Calculated properties

Within r²SCAN, YPd5As2 (Immm, #71) is found to have a (ρλ)_max (worst transport axis) of 21.3 ×10⁻¹⁶ Ω m².
BaAu3Sb (Cmcm, #63) was studied in r²SCAN+rVV10, where its (ρλ)_max (worst transport axis) equals 44.7 ×10⁻¹⁶ Ω m².
SrMgCu2Ge2 (P-3m1, #164) was studied in r²SCAN, where its (ρλ)_max (worst transport axis) equals 18.9 ×10⁻¹⁶ Ω m².
Within r²SCAN, C36 TaZn2 is found to have a (ρλ)_max (worst transport axis) of 29.6 ×10⁻¹⁶ Ω m².
Within r²SCAN, Au5Zn2Al (Pbam) is found to have a (ρλ)_max (worst transport axis) of 11.3 ×10⁻¹⁶ Ω m².
Within r²SCAN, NiPt (Pmmn, #59) is found to have a (ρλ)_max (worst transport axis) of 6.92 ×10⁻¹⁶ Ω m² and a degree of transport spin polarisation of 16 %.
Within r²SCAN, ordered Zr0.5Ti0.5In (P4/mmm, #123) is found to have a (ρλ)_max (worst transport axis) of 20.7 ×10⁻¹⁶ Ω m².
Within r²SCAN, Ca2NiRhSn2 (Pmc21) is found to have a (ρλ)_max (worst transport axis) of 30.8 ×10⁻¹⁶ Ω m².
VRu2Rh8 (C2/m) was studied in r²SCAN, where its (ρλ)_max (worst transport axis) equals 10.1 ×10⁻¹⁶ Ω m².
Within r²SCAN+rVV10, Bi2CuS4 (Pnma, #62) is found to have a (ρλ)_max (worst transport axis) of 77.1 ×10⁻¹⁶ Ω m².
Within r²SCAN, Ca2Pd4Ga3 (Cmce, #64) is found to have a (ρλ)_max (worst transport axis) of 22.9 ×10⁻¹⁶ Ω m².
Within r²SCAN, CrMn6Ge6 (P6/mmm, #191) is found to have a (ρλ)_max (worst transport axis) of 26.4 ×10⁻¹⁶ Ω m² and a degree of transport spin polarisation of 21 %.
Within r²SCAN, Zr2Ti5Ni2Al (P4/mbm) is found to have a (ρλ)_max (worst transport axis) of 48.9 ×10⁻¹⁶ Ω m².
Within r²SCAN, YMgAl4 (P-3m1, #164) is found to have a (ρλ)_max (worst transport axis) of 21.6 ×10⁻¹⁶ Ω m².
Sc2AsTe (P63/mmc, #194) was studied in r²SCAN, where its (ρλ)_max (worst transport axis) equals 143 ×10⁻¹⁶ Ω m².
Within r²SCAN, Ca2PdSn3 (Cm, #8) is found to have a (ρλ)_max (worst transport axis) of 41.2 ×10⁻¹⁶ Ω m².
Within r²SCAN, Ti2CuZn3 (Fmmm, #69) is found to have a (ρλ)_max (worst transport axis) of 32.6 ×10⁻¹⁶ Ω m² and a degree of transport spin polarisation of -43 %.
Within r²SCAN, La3YGa4 (P4/mmm, #123) is found to have a (ρλ)_max (worst transport axis) of 43.0 ×10⁻¹⁶ Ω m².
Within r²SCAN, YMnCoSi2 (I-4m2, #119) is found to have a (ρλ)_max (worst transport axis) of 22.2 ×10⁻¹⁶ Ω m² and a degree of transport spin polarisation of 54 %.
CaNi2SiP (I4mm) was studied in r²SCAN, where its (ρλ)_max (worst transport axis) equals 12.5 ×10⁻¹⁶ Ω m².
Within r²SCAN, ZrFeAs (Pnma, #62) is found to have a (ρλ)_max (worst transport axis) of 38.2 ×10⁻¹⁶ Ω m².
Y2CoPt4Ge3 (P-4m2, #115) was studied in r²SCAN, where its (ρλ)_max (worst transport axis) equals 32.1 ×10⁻¹⁶ Ω m² and its degree of transport spin polarisation equals 12 %.
Within r²SCAN, Ti2Rh3Zn (P-3m1, #164) is found to have a (ρλ)_max (worst transport axis) of 16.9 ×10⁻¹⁶ Ω m².
Ru4RhPt (C2/m) was studied in r²SCAN, where its (ρλ)_max (worst transport axis) equals 7.22 ×10⁻¹⁶ Ω m².
Within r²SCAN, PrZn11 (I41/amd, #141) is found to have a (ρλ)_max (worst transport axis) of 25.3 ×10⁻¹⁶ Ω m².
MnRuSi2 (P4/mmm, #123) was studied in r²SCAN, where its (ρλ)_max (worst transport axis) equals 10.2 ×10⁻¹⁶ Ω m² and its degree of transport spin polarisation equals -15 %.
Zr5Ir2Bi2 (Cmce, #64) was studied in r²SCAN, where its (ρλ)_max (worst transport axis) equals 35.8 ×10⁻¹⁶ Ω m².
Within r²SCAN, LaMg2In2 (I4/mmm, #139) is found to have a (ρλ)_max (worst transport axis) of 38.4 ×10⁻¹⁶ Ω m².
ZrTiPd (Amm2, #38) was studied in r²SCAN, where its (ρλ)_max (worst transport axis) equals 31.3 ×10⁻¹⁶ Ω m² and its degree of transport spin polarisation equals 4 %.
Within r²SCAN, Sr3Ag2In3 (Cmcm, #63) is found to have a (ρλ)_max (worst transport axis) of 43.8 ×10⁻¹⁶ Ω m².
Sr2NiPd4Sn3 (P-4m2, #115) was studied in r²SCAN, where its (ρλ)_max (worst transport axis) equals 50.4 ×10⁻¹⁶ Ω m².
Within r²SCAN, SrAu2Sb (Cmcm, #63) is found to have a (ρλ)_max (worst transport axis) of 29.6 ×10⁻¹⁶ Ω m².